crystal	space group	system	method	remark	thermoelectric power at 900 K and a carrier density of 1e+18 cm⁻³ [μV K⁻¹]	thermoelectric power at 900 K and a carrier density of 1e+19 cm⁻³ [μV K⁻¹]	thermoelectric power at 900 K and a carrier density of 1e+20 cm⁻³ [μV K⁻¹]	thermoelectric power at 900 K and a carrier density of 1e+21 cm⁻³ [μV K⁻¹]
Nd2BiN	P4/nmm	holes	r2SCAN + SOC	The undoped crystal's own electrons and holes change the coefficient by 10 μV/K or more up to 10²⁰ per cm³ at 300 K, up to 10²¹ at 600 K and up to 10²¹ at 900 K, and the second set's often at heavier doping and lower temperature too. Those values, of which some even have their sign reversed, hang on the overlap, and on giving electrons and holes the same relaxation time. r2SCAN can close a real gap. In the DFT code and without spin-orbit coupling, HSE06 gives these bands no gap	-5	-3	7	66
AlPO4	I-4	holes	HSE06 + SOC	The holes are so heavy that they may hop rather than move in bands, which the calculation assumes	902	703	505	308
reidite-type HfSiO4	-	negative charge carriers (e⁻)	r2SCAN + SOC	The electrons are so heavy that they may hop rather than move in bands, which the calculation assumes	-875	-676	-478	-280
SrLa2Ta2N6	I4/mmm	holes	r2SCAN + SOC	The undoped crystal's own electrons and holes change the coefficient by 10 μV/K or more up to 10¹⁹ per cm³ at 600 K and up to 10²⁰ at 900 K, and the second set's often at heavier doping and lower temperature too. Those values, of which some even have their sign reversed, hang on the gap, and on giving electrons and holes the same relaxation time. r2SCAN usually makes a gap too narrow. HSE06 gives these bands a gap of 0.85 eV	-113	-45	220	101